r2SCAN+rVV10 run on ZnTe (zinc telluride), temperature: 300 finished: lattice thermal conductivity along [001] at 300 K obtained by solving the BTE with r2SCAN force constants = 20.56 W/(m·K), gain in phonon thermal conductivity at 300 K on removing isotope scattering (r2SCAN with a dispersion correction) = 4.6 %; vs experiment: thermal conductivity = 0.18 W/(cm K) (300 K, lattice part)
r2SCAN+rVV10 run on Ge2S3 (C2/m), temperature: 300 finished: lattice thermal conductivity along [001] at 300 K obtained by solving the BTE with r2SCAN force constants = 0.75 W/(m·K)